{"formula": "thortveitite (Sc2Si2O7)", "sg": "C2/m, monoclinic", "case": "rhenium dopant on a scandium site (Re_Sc), sublattice concentration 1/8", "xc": "DD-RSH-CAM", "calculated E_LUMO − E_HOMO [eV]": 4.462, "total magnetization of the cell [μ_B]": 2, "largest local spin magnetic moment μ_spin [μ_B]": 1.313}
{"formula": "CuTiO3", "sg": "P-1, triclinic", "case": "neutral titanium-on-copper antisite defect (Ti_Cu), calculated in a cell of 30 atoms", "xc": "r²SCAN", "avg. 1NN radial relaxation around the defect (+ outward, − inward) [Å]": -0.056, "max. displacement of host atoms [Å]": 0.388}
{"formula": "LaIr2Al3", "sg": "Cmcm", "case": "neutral La-on-Ir antisite, 24-atom cell, from the pure elements", "xc": "GGA-PBEsol", "E_form [eV]": 3.82}
{"formula": "Y2Pt2Bi", "sg": "P4/mbm, tetragonal", "case": "(100) facet, t_film = 3.9 Å", "xc": "HSE03+SOC", "remark": "doubtful: it includes the strain energy of another functional's geometry", "γ_surf [J/m^2]": 1.21}